DFT results

Within rev-vdW-DF2, the reaction Ru(acac)2(CO)2* + O* → Ru(CH3C(O)CHC(CH2)O)(acac)(CO)2* + OH* on Ru(10-15) (acac: acetylacetonate) (remark: a lower path, on which other bonds change too, may exist) is found to have a breaking C-H bond distance at the TS of 1.41 Å, a H–O distance in the transition state, forming bond of 1.34 Å, an absolute value of the transition-state imaginary frequency, frozen slab of 1558 1/cm, a net QTAIM charge on the adsorbate in the transition state of -2.19 e and a ΔE$_{ZPE}$‡ for the forward reaction of -0.17 eV.